Computed values

When the (100) facet of ordered In<sub>0.8</sub>Al<sub>0.2</sub>Sb (space group Imm2, no. 44) (6.9-Å-thick slab) is calculated with GGA-PBEsol, the CBM depth below vacuum is 4.56 eV. When a neutral Te-on-Bi antisite in AlSb2BiTe5 (space group P3m1) (36-atom cell) is calculated with LDA, the DOS near E<sub>F</sub> (about ±0.4 eV) is 0.382 states/eV per atom. When a N substitutional on O (next to 3 Al and 1 Cu) in AgCuAl<sub>2</sub>O<sub>4</sub> (silver copper aluminum oxide) (space group P-6m2, no. 187) (1 of 16 replaced) is calculated with PBE+U, the total spin moment m<sub>s</sub> of the cell is 1 Bohr magnetons and the largest on-site spin moment is 0.246 Bohr magnetons. When the (100) facet of lithium iron arsenide (space group P4/nmm, no. 129) (7.6-Å-thick slab) is calculated with vdW-DF-C09, the DOS near E<sub>F</sub> (about ±0.2 eV) is 0.726 states/eV per atom, the spin polarization near E<sub>F</sub> is -33.99 % and the largest on-site spin moment is 2.136 Bohr magnetons. We ran HSE03 on Mg<sub>4</sub>ZnCdO<sub>6</sub> (magnesium zinc cadmium oxide) (space group Cm, no. 8) (remark: doubtful: it includes the strain energy of another functional's geometry) and found that its mixing enthalpy with respect to P31m Mg<sub>5</sub>ZnO<sub>6</sub> and P31m ZnCd<sub>5</sub>O<sub>6</sub> is 2.984 meV atom⁻¹. We ran GGA-PBEsol on the (110) facet of hafnium orthosilicate (space group F-43m, no. 216) (5.8-Å-thick slab) and found that its nearest-neighbor distance averaged over all atoms is 1.671 Å, its film thickness t from the outermost nuclear positions is 4.825 Å and its minimum atomic pair distance r<sub>min</sub> is 1.543 Å. We ran SevenNet-0 (machine-learned potential) on a neutral Zn vacancy in spinel ZnGa2O4 (space group Fd-3m) (28-atom cell, from the pure elements) and found that its E<sub>form</sub> is 6.24 eV. When a sheet of niobium diselenide (space group P6<sub>3</sub>/mmc, no. 194) (5 ML) is calculated with PBE+D3(BJ), the nearest-neighbor distance averaged over all atoms is 2.596 Å, the thickness excluding van der Waals radii is 28.71 Å and the mean interlayer d-spacing is 6.332 Å. We ran rev-vdW-DF2 on a sheet of bismuth(III) sulfide (space group R-3m, no. 166) (2 ML) and found that its energy of cleavage is 0.30 J/m2. We ran GGA-PBE on a P substitutional on Te (next to 2 Mn and 2 Zn) in MnNiZn<sub>2</sub>Te<sub>4</sub> (manganese nickel zinc telluride) (space group Pmm2, no. 25) (biaxial ε<sub>∥</sub> = +2% on (001) ≡ {001}_tet, 25% P) and found that its lattice parameter a is 4.404 Å, its unit cell dimension b is 8.758 Å, its lattice parameter c is 5.285 Å, its ⟨d<sub>NN</sub>⟩ (dopant site, 4-fold coordination) is 2.362 Å and its lattice volume change on a per-atom basis is -11.19 %. We ran SCAN on the (100) surface of GeSiO4 (space group Cmmm) (6.1 Å film) and found that its CBM depth below vacuum is 4.67 eV. We ran GGA-PBEsol on a neutral missing Pb atom in Li<sub>2</sub>PbGeS<sub>4</sub> (space group I-42m, no. 121) (32-site supercell) (remark: doubtful: the moment doesn't fit the electron count, so bands are partly filled on this k-mesh) and found that its theoretical largest gap near E<sub>F</sub> is 2.064 eV and its theoretical electronic gap between occupied and empty levels is 0.000 eV. In experiments on undoped Li2PbGeS4 (tetragonal, I-42m), the band gap is 2.41 eV.